Relaxed structures from a DFT study of these cases:
- an O vacancy with added H near the interface of amorphous HfO2 on amorphous SiO2 (model 2)
- an O vacancy near the interface of amorphous HfO2 on amorphous SiO2 (model 2)

They can include metastable forms and reference structures, such as a clean host or a free molecule. Learned potentials proposed many of the starting structures, and made any amorphous part.

A periodic cell (HHf40O149Si35, charge +1), relaxed in r2SCAN:
225
Lattice="11 0 0 0 11 0 0 0 24.807" pbc="T T T"
O 3.132 1.666 0.015
Hf 7.72 1.765 0.29
O 4.965 9.401 0.44
O 2.43 9.886 0.446
O 7.246 8.054 0.465
Hf 1.411 0.726 0.661
O 0.759 7.643 0.692
O 8.727 3.329 1.027
Hf 6.672 4.514 1.08
O 5.353 6.165 1.154
Hf 8.637 9.276 1.256
O 4.573 3.832 1.431
Hf 10.549 4.181 1.449
Hf 4.532 1.853 1.617
O 0.301 2.201 1.634
Hf 3.396 5.535 1.612
O 8.251 0.219 1.697
Hf 5.415 8.042 1.817
O 3.385 7.744 1.944
O 6.545 2.236 2.008
O 1.577 4.481 2.139
Hf 1.562 8.691 2.123
O 0.664 10.652 2.226
O 9.916 8.519 2.469
O 2.759 1.251 2.599
O 7.407 5.227 2.699
O 6.838 9.223 2.833
O 5.12 0.305 2.899
O 10.275 5.484 2.96
Hf 7.083 0.382 3.334
Hf 0.685 1.371 3.531
O 1.176 7.262 3.607
O 3.277 5.655 3.657
O 5.428 7.193 3.909
Hf 1.276 5.16 3.993
Hf 10.118 7.293 3.982
O 2.309 9.648 4.128
Hf 3.639 0.196 4.307
O 0.015 3.179 4.357
Hf 7.215 5.511 4.581
O 7.562 1.777 4.701
O 10.233 0.737 4.803
O 8.262 7.293 4.791
O 7.923 10.144 4.888
O 5.524 4.426 5.023
Hf 6.508 8.597 4.973
O 1.997 1.313 5.06
O 4.47 1.901 5.08
O 10.715 8.865 5.246
O 5.006 9.985 5.243
Hf 4.275 6.015 5.385
O 8.141 4.058 5.46
O 10.961 5.956 5.458
O 2.428 4.517 5.625
Hf 9.475 2.567 5.666
Hf 1.654 8.933 5.875
Hf 6.2 2.679 5.966
O 6.282 6.677 6.148
Hf 9.476 10.332 6.129
Hf 2.912 2.732 6.223
O 3.049 7.483 6.178
O 2.872 10.384 6.808
O 6.068 0.917 7.05
O 6.462 8.958 7.006
O 8.916 1.043 7.123
O 10.102 3.724 7.24
O 4.534 3.131 7.284
Hf 0.057 5.55 7.338
O 0.369 10.154 7.404
Hf 4.95 10.232 7.477
O 4.391 5.693 7.628
O 9.04 8.871 7.598
O 0.984 7.514 7.73
O 1.78 2.16 7.791
O 7.174 3.255 7.785
Hf 7.504 7.349 7.765
O 9.302 6.268 7.969
O 1.852 5.031 8.194
Hf 2.992 6.88 8.295
Hf 1.861 0.175 8.484
Hf 7.312 1.241 8.716
O 3.967 8.648 8.736
Hf 5.335 4.161 8.823
O 6.992 5.528 8.843
Hf 10.639 8.691 8.801
Hf 8.73 4.309 8.918
O 3.698 0.566 9.031
O 6.133 10.557 9.087
Hf 1.53 3.513 9.449
O 10.721 4.631 9.526
O 7.124 8.055 9.526
O 5.891 2.359 9.739
O 8.927 2.395 9.675
O 1.642 9.574 9.891
O 0.694 1.52 9.953
O 3.493 3.471 9.992
O 10.211 10.051 10.257
O 7.984 0.15 10.426
O 2.876 6.784 10.353
O 10.728 7.459 10.44
O 5.133 5.357 10.482
H 1.289 1.342 10.733
Hf 4.426 1.403 10.825
O 8.661 5.384 10.79
Hf 3.47 8.733 10.786
Hf 6.529 9.596 10.809
Hf 9.728 0.953 10.919
Hf 6.795 6.464 10.945
O 4.585 10.375 11.182
O 1.454 4.509 11.263
O 5.269 7.973 11.263
Hf 10.62 5.542 11.392
Hf 3.445 5.053 11.624
O 2.606 1.577 11.777
O 7.865 8.094 11.842
Hf 0.212 9.044 11.817
O 5.891 1.296 12.195
O 0.367 0.351 12.29
O 2.159 9.071 12.59
O 8.63 1.393 12.677
O 4.694 3.935 12.748
O 6.47 5.889 12.808
O 0.334 7.108 12.781
Si 8.982 3.123 12.892
O 7.198 10.184 12.889
Si 1.618 1.157 13.002
O 7.394 3.493 12.969
Si 7.103 0.838 13.088
O 9.743 9.393 13.075
O 2.745 6.05 13.231
Si 8.229 8.889 13.185
Si 6.113 4.431 13.378
O 0.339 4.923 13.697
O 1.129 2.44 13.84
Si 1.288 6.272 13.843
O 2.417 0.213 14.04
Si 2.352 9.615 14.154
O 9.632 3.118 14.423
O 7.877 8.141 14.544
O 6.92 1.101 14.648
Si 0.187 3.531 14.557
O 3.704 8.96 14.688
O 6.081 4.416 14.998
O 1.088 9.276 15.124
O 1.297 6.775 15.383
O 8.316 5.753 15.645
O 5.915 9.904 15.735
Si 8.462 7.37 15.845
Si 6.074 0.494 15.873
O 4.585 1.139 15.963
O 0.665 3.882 16.046
O 9.985 7.837 15.983
Si 4.623 8.97 16.012
Si 0.569 8.057 16.09
Si 7.137 4.74 16.172
O 5.125 7.479 16.307
O 7.696 3.375 16.827
O 2.615 2.488 16.995
O 6.876 0.892 17.216
O 7.594 7.769 17.157
Si 4.056 1.87 17.322
O 3.775 9.513 17.271
Si 1.332 3.358 17.42
O 6.362 5.471 17.39
Si 6.158 7.053 17.484
O 0.884 8.288 17.658
Si 6.813 2.416 17.786
O 5.245 2.883 17.771
O 0.151 2.564 18.217
O 1.882 4.507 18.439
O 3.893 0.815 18.535
Si 3.585 10.251 18.701
O 5.553 7.444 18.894
Si 0.807 9.078 19.094
O 2.077 10.049 19.177
O 10.53 10.07 19.229
O 7.402 2.381 19.263
O 9.589 4.315 19.533
Si 10.573 3.013 19.67
O 4.56 9.66 19.834
Si 2.042 4.398 20.063
O 8.138 10.918 20.135
Si 5.201 8.246 20.235
Si 8.128 1.505 20.395
O 9.715 1.876 20.407
O 0.795 8.1 20.383
Si 9.454 10.012 20.437
O 3.494 3.849 20.51
O 7.834 6.21 20.49
O 9.03 8.47 20.465
O 0.873 3.382 20.574
O 1.837 5.824 20.744
Si 9.053 5.181 20.799
O 4.241 7.327 21.143
O 6.536 8.512 21.079
Si 7.892 7.662 21.227
O 10.281 6.071 21.293
Si 0.706 6.801 21.341
O 5.938 4.121 21.601
O 7.351 1.896 21.756
Si 4.356 3.949 21.873
O 10.043 10.391 21.894
O 8.541 4.204 21.988
Si 7.184 3.405 22.345
O 4.203 2.479 22.608
O 3.906 5.279 22.706
Si 4.3 6.878 22.699
O 8.231 7.532 22.811
O 0.953 7.074 22.909
O 3.887 10.744 23.2
O 5.786 6.946 23.309
Si 9.995 10.827 23.442
O 3.486 8.069 23.485
Si 4.239 1.262 23.654
O 0.41 0.495 23.845
O 8.842 0.915 23.77
O 6.885 3.266 23.938
Si 7.244 7.016 23.983
Si 3.696 9.479 24.266
Si 0.99 6.458 24.419
O 9.662 9.597 24.459
O 7.686 5.633 24.618
O 5.538 1.209 24.67
O 10.905 5.262 24.684
O 2.446 5.833 24.751

A periodic cell (HHf40O149Si35, charge +3), relaxed in HSE06:
225
Lattice="11 0 0 0 11 0 0 0 24.807" pbc="T T T"
Hf 7.761 1.734 0.24
O 7.358 8.233 0.409
O 4.952 9.488 0.373
O 2.406 9.904 0.371
Hf 1.441 0.791 0.637
O 0.856 7.509 0.783
Hf 8.913 9.455 0.84
O 8.953 3.153 0.863
Hf 6.658 4.526 1.02
O 5.401 6.184 1.219
O 4.541 3.861 1.437
Hf 10.608 4.178 1.432
Hf 4.598 1.886 1.519
O 0.406 2.222 1.685
O 6.588 2.415 1.738
Hf 3.426 5.556 1.669
Hf 5.433 8.124 1.688
O 8.191 0.151 1.764
O 3.453 7.799 1.967
Hf 1.632 8.73 2.062
O 1.599 4.524 2.173
O 0.633 10.645 2.155
O 9.724 8.582 2.387
O 2.817 1.177 2.512
O 7.51 5.024 2.665
O 5.246 0.498 2.934
O 10.332 5.553 2.929
O 6.463 9.165 3.056
Hf 7.148 0.13 3.441
Hf 0.632 1.302 3.529
O 3.212 5.709 3.729
O 1.155 7.403 3.717
Hf 10.023 7.357 3.882
Hf 1.243 5.216 4.004
O 2.353 9.654 4.009
O 5.455 6.908 4.093
Hf 3.673 0.213 4.207
O 10.894 3.088 4.325
Hf 7.149 5.416 4.505
O 7.503 1.65 4.706
O 8.182 7.2 4.712
O 10.151 0.639 4.798
O 5.458 4.272 4.94
O 1.978 1.249 5.007
Hf 6.393 8.448 5.049
O 7.862 9.949 5
O 4.396 1.831 5.14
O 10.685 8.843 5.297
O 4.884 9.915 5.307
O 10.898 5.976 5.441
O 8.023 3.941 5.477
Hf 4.256 5.823 5.473
Hf 9.377 2.474 5.591
O 2.335 4.436 5.636
Hf 1.688 8.728 5.615
Hf 6.134 2.596 5.946
Hf 2.849 2.654 6.238
O 2.982 7.3 6.229
Hf 9.442 10.268 6.199
O 6.347 6.367 6.309
O 2.641 10.141 6.886
O 5.915 0.819 7.086
O 8.772 0.971 7.128
O 6.235 8.721 7.07
O 10.054 3.611 7.205
O 4.485 3.138 7.265
Hf 10.985 5.492 7.288
Hf 4.795 10.108 7.497
O 8.909 8.709 7.611
O 0.079 10.212 7.629
O 1.795 2.062 7.823
O 7.077 3.112 7.775
O 4.333 5.625 7.787
Hf 7.432 7.174 7.811
O 0.852 7.407 7.798
O 9.201 6.067 7.976
O 1.69 4.925 8.271
Hf 2.867 6.772 8.362
Hf 1.709 0.107 8.546
Hf 7.175 1.119 8.673
Hf 8.7 4.031 8.749
O 3.829 8.536 8.836
Hf 10.537 8.628 8.787
Hf 5.245 4.046 8.904
O 3.617 0.378 9.048
O 6.181 10.362 9.056
O 7.071 5.245 9.187
Hf 1.393 3.342 9.515
O 6.973 7.8 9.59
O 5.773 2.207 9.721
O 8.776 2.243 9.705
O 10.517 4.475 9.668
O 0.471 1.477 9.831
O 3.401 3.354 10.039
O 1.459 9.47 10.005
O 9.966 9.978 10.285
O 2.731 6.693 10.446
O 10.601 7.419 10.485
O 5.016 5.227 10.587
O 7.705 0.192 10.764
Hf 9.862 0.857 10.845
Hf 4.307 1.271 10.82
Hf 3.336 8.637 10.839
Hf 6.383 9.342 10.783
Hf 6.643 6.325 11.089
O 4.554 10.252 11.197
O 1.36 4.409 11.306
O 5.131 7.816 11.331
Hf 10.698 5.621 11.394
O 8.679 5.231 11.571
Hf 3.342 4.908 11.712
O 2.595 1.526 11.821
Hf 0.157 9.017 11.849
O 7.724 8.013 11.894
O 0.294 0.272 12.248
O 5.794 1.353 12.244
Si 7.184 0.639 12.27
H 8.338 4.683 12.307
O 8.583 1.456 12.682
O 2.103 9.084 12.651
O 0.33 7.109 12.825
Si 1.527 1.128 12.945
O 4.565 3.886 12.949
O 7.069 10.136 12.914
O 6.298 5.827 12.954
O 9.633 9.365 13.042
Si 8.127 8.862 13.204
O 2.58 5.859 13.32
O 7.333 3.572 13.37
O 0.876 2.438 13.626
Si 5.915 4.435 13.638
O 0.062 4.894 13.675
Si 1.147 6.18 13.922
Si 8.196 2.393 14.029
O 2.215 0.246 14.101
Si 2.328 9.647 14.208
Si 0.069 3.477 14.537
O 7.829 8.161 14.59
O 9.552 2.92 14.676
O 3.768 9.152 14.679
O 7.254 1.328 14.777
O 5.888 4.51 15.245
O 1.136 9.188 15.2
O 1.167 6.668 15.449
O 6.02 10.131 15.648
O 8.206 5.826 15.731
Si 6.239 0.695 15.902
O 4.77 1.381 15.939
O 0.734 3.871 15.926
Si 8.433 7.437 15.907
O 9.961 7.878 16.01
Si 4.742 9.173 15.966
Si 0.549 8.007 16.161
Si 7.021 4.878 16.344
O 5.238 7.676 16.257
O 2.697 2.598 16.916
O 7.653 3.514 16.94
O 7.626 7.892 17.232
O 6.944 1.018 17.317
Si 4.126 2.003 17.313
Si 1.404 3.446 17.346
O 3.948 9.684 17.261
O 6.296 5.652 17.545
Si 6.156 7.245 17.526
O 0.892 8.216 17.718
Si 6.825 2.523 17.931
O 5.27 2.994 17.897
O 0.205 2.69 18.14
O 1.951 4.608 18.348
O 3.891 0.938 18.498
Si 3.648 10.371 18.694
O 5.505 7.696 18.882
Si 0.871 9.099 19.101
O 2.136 10.071 19.081
O 10.6 10.104 19.183
O 7.417 2.48 19.405
O 9.643 4.412 19.509
Si 10.655 3.13 19.607
O 4.578 9.849 19.904
Si 2.127 4.506 19.977
O 8.234 0.011 20.117
O 9.832 1.963 20.33
Si 5.231 8.429 20.271
Si 8.264 1.582 20.435
O 3.576 3.954 20.428
Si 9.542 10.095 20.399
O 0.964 3.491 20.489
O 7.894 6.318 20.468
O 0.878 8.213 20.455
O 9.101 8.569 20.498
O 1.91 5.925 20.665
Si 9.117 5.29 20.771
O 6.599 8.631 21.078
O 4.318 7.453 21.16
Si 7.942 7.761 21.217
O 10.352 6.168 21.259
Si 0.79 6.862 21.343
O 6.014 4.063 21.566
Si 4.419 3.986 21.803
O 10.163 10.548 21.826
O 7.64 1.936 21.894
O 8.599 4.331 21.97
Si 7.293 3.473 22.347
O 4.184 2.522 22.524
O 4.021 5.332 22.64
Si 4.369 6.933 22.687
O 8.271 7.603 22.802
O 1.053 7.033 22.926
O 3.845 10.787 23.123
O 5.826 7.03 23.371
Si 10.166 10.732 23.409
O 3.51 8.09 23.479
Si 4.225 1.305 23.565
O 0.316 0.764 23.86
O 6.983 3.329 23.934
Si 7.309 7.095 23.99
O 8.726 0.205 24.074
Si 3.681 9.531 24.189
O 10.307 9.367 24.287
Si 1.097 6.397 24.422
O 5.539 1.243 24.548
O 0.022 5.194 24.651
O 7.742 5.733 24.666
O 3.149 1.704 24.76
O 2.567 5.805 24.756

A periodic cell (HHf40O149Si35, charge +1), relaxed in HSE06:
225
Lattice="11 0 0 0 11 0 0 0 24.807" pbc="T T T"
O 3.132 1.671 0.007
Hf 7.729 1.771 0.288
O 4.957 9.394 0.439
O 2.431 9.892 0.444
O 7.244 8.055 0.475
Hf 1.416 0.73 0.666
O 0.764 7.656 0.697
O 8.732 3.329 1.028
Hf 6.662 4.513 1.081
O 5.341 6.163 1.168
Hf 8.642 9.278 1.246
O 4.562 3.837 1.44
Hf 10.546 4.198 1.465
Hf 4.532 1.86 1.605
O 0.301 2.212 1.639
Hf 3.385 5.538 1.63
O 8.23 0.211 1.695
Hf 5.408 8.042 1.821
O 6.541 2.251 1.984
O 3.384 7.75 1.96
Hf 1.563 8.693 2.141
O 1.564 4.492 2.158
O 0.669 10.659 2.23
O 9.883 8.519 2.492
O 2.756 1.254 2.582
O 7.406 5.236 2.683
O 6.806 9.23 2.848
O 5.116 0.331 2.902
O 10.267 5.489 2.988
Hf 7.073 0.374 3.336
Hf 0.674 1.39 3.525
O 1.149 7.266 3.602
O 3.255 5.668 3.671
O 5.43 7.18 3.923
Hf 1.257 5.171 4.013
Hf 10.105 7.304 4.014
O 2.299 9.643 4.152
Hf 3.619 0.201 4.294
O 0.002 3.19 4.373
Hf 7.173 5.522 4.559
O 7.551 1.775 4.696
O 10.194 0.767 4.763
O 8.237 7.29 4.813
O 7.88 10.145 4.904
O 1.99 1.323 5.043
O 5.495 4.418 5.008
Hf 6.462 8.605 5
O 4.461 1.883 5.095
O 10.71 8.882 5.273
O 4.962 9.992 5.254
O 8.079 4.056 5.445
Hf 4.249 5.995 5.407
O 10.961 5.968 5.488
Hf 9.431 2.59 5.644
O 2.426 4.521 5.64
Hf 1.662 8.941 5.925
Hf 6.182 2.676 5.971
Hf 9.462 10.372 6.097
Hf 2.914 2.726 6.229
O 6.264 6.648 6.154
O 3.052 7.474 6.211
O 2.801 10.372 6.871
O 6.332 8.911 7.038
O 6.053 0.904 7.058
O 8.925 1.083 7.108
O 9.987 3.8 7.236
O 4.545 3.146 7.274
Hf 0.065 5.549 7.378
O 8.888 8.946 7.508
O 0.315 10.097 7.472
Hf 4.866 10.245 7.511
O 4.396 5.688 7.663
Hf 7.469 7.347 7.744
O 0.995 7.52 7.728
O 1.836 2.156 7.792
O 7.163 3.239 7.795
O 9.418 6.51 8.065
O 1.829 5.017 8.235
Hf 2.981 6.849 8.326
Hf 1.728 0.179 8.638
Hf 7.287 1.228 8.716
Hf 10.472 8.56 8.661
Hf 5.334 4.149 8.836
O 3.943 8.617 8.787
O 7.053 5.513 8.865
O 3.636 0.525 9.042
Hf 8.737 4.238 8.956
O 6.072 10.582 9.118
Hf 1.498 3.399 9.483
O 10.717 4.599 9.485
O 7.157 8.04 9.518
O 5.869 2.342 9.727
O 0.518 1.536 9.773
O 8.845 2.413 9.762
O 3.491 3.481 9.988
O 1.735 9.606 10.071
O 10.264 9.978 10.133
O 8.045 0.083 10.345
O 2.902 6.743 10.396
O 10.816 7.458 10.38
O 5.174 5.319 10.516
Hf 9.847 0.858 10.795
Hf 4.427 1.327 10.781
Hf 3.516 8.696 10.829
Hf 6.567 9.573 10.783
O 8.736 5.337 10.862
Hf 6.831 6.447 10.955
O 4.622 10.324 11.221
O 1.419 4.494 11.254
Hf 10.69 5.668 11.279
O 5.346 7.941 11.272
Hf 3.441 5 11.608
Hf 0.318 9.055 11.724
O 2.7 1.621 11.774
O 7.949 8.048 11.811
O 5.948 1.254 12.136
H 9.772 3.378 12.058
O 0.386 0.35 12.195
O 2.189 9.047 12.647
O 8.639 1.339 12.677
O 0.361 7.125 12.741
O 4.703 3.97 12.807
O 6.535 5.883 12.827
Si 1.633 1.173 12.887
O 7.238 10.118 12.854
O 9.807 9.417 12.973
Si 7.1 0.743 13.052
Si 8.846 2.922 13.134
O 7.384 3.496 13.084
Si 8.325 8.86 13.134
O 2.707 5.97 13.236
Si 6.094 4.479 13.438
O 1.071 2.462 13.69
O 0.254 4.942 13.693
Si 1.262 6.265 13.825
O 2.347 0.246 14.006
Si 2.338 9.653 14.181
O 9.668 3.071 14.505
Si 0.231 3.534 14.528
O 7.983 8.152 14.516
O 6.927 1.044 14.607
O 3.704 9.044 14.735
O 6.072 4.49 15.052
O 1.101 9.303 15.179
O 1.272 6.79 15.356
O 8.33 5.786 15.677
O 5.94 9.898 15.772
Si 6.103 0.486 15.872
Si 8.489 7.402 15.856
O 4.618 1.131 15.978
O 0.769 3.862 15.992
Si 4.626 8.995 16.046
O 10.004 7.859 16.058
Si 0.589 8.068 16.116
Si 7.143 4.795 16.214
O 5.11 7.494 16.322
O 7.708 3.416 16.827
O 2.647 2.465 17.016
O 7.583 7.819 17.131
O 6.935 0.923 17.177
Si 4.091 1.862 17.336
O 3.81 9.527 17.323
Si 1.377 3.364 17.405
O 6.384 5.519 17.438
Si 6.162 7.099 17.493
O 0.936 8.275 17.681
Si 6.842 2.431 17.773
O 5.274 2.884 17.764
O 0.155 2.615 18.175
O 1.923 4.515 18.417
O 3.934 0.825 18.561
Si 3.603 10.268 18.744
O 5.573 7.512 18.899
Si 0.835 9.077 19.108
O 7.428 2.383 19.245
O 2.089 10.068 19.195
O 10.549 10.056 19.229
O 9.601 4.34 19.527
Si 10.587 3.042 19.639
O 4.559 9.685 19.892
Si 2.064 4.41 20.045
O 8.171 10.93 20.122
Si 5.216 8.271 20.259
Si 8.16 1.515 20.376
O 9.742 1.892 20.366
O 0.819 8.108 20.4
Si 9.478 10.02 20.442
O 0.893 3.392 20.536
O 3.507 3.86 20.507
O 7.85 6.231 20.497
O 9.043 8.486 20.493
O 1.843 5.83 20.726
Si 9.064 5.198 20.797
O 4.264 7.327 21.144
O 6.552 8.527 21.1
Si 7.904 7.675 21.246
O 10.294 6.082 21.29
Si 0.72 6.802 21.347
O 5.943 4.111 21.602
O 7.385 1.907 21.734
Si 4.363 3.951 21.874
O 10.064 10.417 21.892
O 8.547 4.215 21.974
Si 7.199 3.407 22.335
O 4.196 2.482 22.602
O 3.918 5.285 22.703
Si 4.305 6.884 22.701
O 8.228 7.531 22.828
O 0.966 7.058 22.914
O 3.886 10.747 23.2
O 5.782 6.959 23.322
Si 10.001 10.835 23.444
O 3.486 8.078 23.474
Si 4.235 1.266 23.648
O 8.838 0.906 23.768
O 0.406 0.509 23.855
O 6.906 3.261 23.925
Si 7.237 7.018 23.994
Si 3.692 9.482 24.266
Si 0.994 6.466 24.433
O 9.67 9.601 24.454
O 7.669 5.632 24.617
O 5.532 1.22 24.658
O 10.905 5.278 24.703
O 2.446 5.838 24.765

A periodic cell (HHf40O149Si35, net moment 1 μB), relaxed in HSE06:
225
Lattice="11 0 0 0 11 0 0 0 24.807" pbc="T T T"
O 3.121 1.673 0.007
Hf 7.726 1.777 0.306
O 4.954 9.384 0.442
O 2.428 9.895 0.447
O 7.241 8.038 0.482
Hf 1.408 0.731 0.679
O 0.752 7.674 0.694
O 8.73 3.333 1.034
Hf 6.635 4.505 1.099
O 5.319 6.162 1.165
Hf 8.611 9.277 1.28
O 4.528 3.843 1.439
Hf 10.538 4.205 1.477
Hf 4.521 1.867 1.612
O 0.293 2.213 1.641
Hf 3.361 5.546 1.638
O 8.214 0.225 1.717
Hf 5.399 8.032 1.834
O 6.521 2.305 1.969
O 3.372 7.753 1.961
O 1.549 4.498 2.16
Hf 1.551 8.696 2.153
O 0.656 10.658 2.232
O 9.873 8.518 2.499
O 2.748 1.245 2.58
O 7.378 5.255 2.685
O 6.815 9.226 2.841
O 5.12 0.349 2.91
O 10.247 5.486 2.999
Hf 7.07 0.359 3.373
Hf 0.656 1.388 3.536
O 1.136 7.254 3.577
O 3.241 5.666 3.677
O 5.411 7.199 3.918
Hf 1.245 5.17 4.025
Hf 10.101 7.308 4.031
O 2.286 9.643 4.156
Hf 3.61 0.201 4.304
O 10.997 3.192 4.367
Hf 7.163 5.529 4.569
O 7.535 1.781 4.698
O 10.183 0.766 4.77
O 8.228 7.294 4.806
O 7.883 10.139 4.915
O 1.975 1.326 5.04
O 5.487 4.431 5.014
Hf 6.454 8.604 5.015
O 4.441 1.888 5.094
O 4.969 10 5.24
O 10.71 8.893 5.264
O 8.086 4.065 5.428
Hf 4.234 6.006 5.421
O 10.966 5.985 5.497
O 2.409 4.526 5.647
Hf 9.424 2.593 5.655
Hf 6.162 2.678 5.979
Hf 1.65 8.962 5.951
O 6.247 6.676 6.145
Hf 9.467 10.367 6.131
Hf 2.892 2.728 6.238
O 3.025 7.485 6.203
O 2.807 10.401 6.85
O 6.335 8.933 7.045
O 6.044 0.911 7.06
O 8.915 1.088 7.1
O 9.999 3.802 7.222
O 4.525 3.15 7.268
Hf 0.054 5.553 7.396
O 8.915 8.937 7.532
O 0.312 10.109 7.473
Hf 4.859 10.26 7.532
O 4.359 5.694 7.635
O 0.977 7.531 7.748
O 1.82 2.168 7.796
O 7.14 3.263 7.774
Hf 7.459 7.368 7.769
O 9.382 6.47 8.059
O 1.807 5.024 8.255
Hf 2.955 6.857 8.333
Hf 1.707 0.189 8.649
Hf 7.285 1.25 8.731
Hf 10.475 8.568 8.745
Hf 5.309 4.166 8.828
O 6.992 5.552 8.807
O 3.934 8.627 8.764
Hf 8.705 4.286 8.932
O 3.62 0.526 9.046
O 6.055 10.604 9.139
Hf 1.471 3.405 9.517
O 10.688 4.581 9.519
O 7.175 8.086 9.537
O 5.853 2.366 9.712
O 8.816 2.439 9.71
O 0.527 1.525 9.765
O 3.483 3.498 9.976
O 1.695 9.562 10.027
O 10.245 9.983 10.184
O 8.045 0.12 10.343
O 2.905 6.756 10.383
O 10.727 7.425 10.439
O 5.165 5.344 10.501
Hf 9.84 0.943 10.838
Hf 4.418 1.351 10.783
O 8.649 5.365 10.763
Hf 3.498 8.712 10.817
Hf 6.56 9.625 10.826
Hf 6.813 6.481 10.948
O 4.588 10.346 11.234
O 1.429 4.508 11.272
O 5.327 7.976 11.255
Hf 10.61 5.561 11.387
Hf 3.445 5.018 11.606
Hf 0.278 9.029 11.747
O 2.683 1.646 11.758
H 10.153 2.911 11.805
O 7.895 8.095 11.854
O 5.951 1.257 12.106
O 0.414 0.313 12.211
O 8.655 1.447 12.621
O 2.182 9.009 12.628
O 4.718 3.963 12.773
O 6.525 5.9 12.814
O 0.357 7.08 12.77
Si 1.65 1.152 12.891
Si 8.979 3.136 12.91
O 7.398 3.484 12.949
O 7.285 10.208 12.873
Si 7.151 0.861 13.031
O 9.815 9.384 13.038
O 2.776 6.036 13.227
Si 8.305 8.905 13.168
Si 6.136 4.455 13.372
O 0.412 4.9 13.737
O 1.151 2.402 13.786
Si 1.323 6.266 13.83
O 2.429 0.211 13.961
Si 2.362 9.628 14.15
O 9.703 3.09 14.378
Si 0.26 3.494 14.54
O 7.95 8.19 14.549
O 6.914 1.125 14.588
O 3.72 9.002 14.71
O 6.138 4.432 14.993
O 1.127 9.312 15.167
O 1.321 6.802 15.365
O 8.352 5.793 15.657
O 5.941 9.931 15.729
Si 6.108 0.52 15.833
Si 8.503 7.408 15.849
O 4.619 1.153 15.977
O 0.708 3.8 16.048
O 10.023 7.86 16.03
Si 4.649 9.003 16.014
Si 0.609 8.074 16.096
Si 7.176 4.777 16.168
O 5.149 7.512 16.306
O 7.742 3.42 16.831
O 2.665 2.478 17.053
O 6.944 0.923 17.152
O 7.615 7.798 17.153
Si 4.111 1.866 17.347
O 3.824 9.529 17.292
Si 1.363 3.331 17.438
O 6.383 5.501 17.377
Si 6.183 7.081 17.475
O 0.931 8.285 17.671
Si 6.872 2.427 17.76
O 5.302 2.878 17.782
O 0.183 2.544 18.24
O 1.885 4.499 18.45
O 3.954 0.812 18.561
Si 3.622 10.254 18.721
O 5.577 7.454 18.889
Si 0.846 9.071 19.103
O 7.468 2.358 19.23
O 2.11 10.05 19.187
O 10.565 10.055 19.254
O 9.622 4.305 19.546
Si 10.603 3.004 19.686
O 4.583 9.653 19.858
Si 2.056 4.396 20.072
O 8.178 10.908 20.133
Si 5.225 8.237 20.238
Si 8.163 1.495 20.385
O 9.747 1.868 20.421
O 0.829 8.091 20.39
O 3.509 3.854 20.518
O 7.863 6.206 20.493
O 9.057 8.466 20.5
Si 9.487 10.003 20.46
O 0.899 3.374 20.59
Si 9.073 5.172 20.803
O 1.846 5.817 20.756
O 4.264 7.319 21.141
O 6.562 8.498 21.077
Si 7.914 7.651 21.244
O 10.297 6.067 21.293
Si 0.719 6.798 21.353
O 5.945 4.109 21.605
O 7.363 1.894 21.724
Si 4.366 3.949 21.884
O 10.056 10.392 21.917
O 8.549 4.193 21.979
Si 7.195 3.391 22.338
O 4.2 2.48 22.611
O 3.923 5.284 22.711
Si 4.302 6.886 22.702
O 8.225 7.51 22.829
O 0.948 7.071 22.918
O 3.883 10.746 23.204
O 5.778 6.973 23.319
O 3.478 8.081 23.467
Si 9.981 10.831 23.465
Si 4.231 1.263 23.659
O 8.826 0.916 23.768
O 0.391 0.498 23.87
O 6.897 3.244 23.923
Si 7.231 7.007 24
Si 3.688 9.48 24.272
Si 0.977 6.478 24.44
O 9.63 9.609 24.477
O 7.641 5.611 24.611
O 5.522 1.212 24.672
O 10.886 5.293 24.712
O 2.428 5.845 24.764
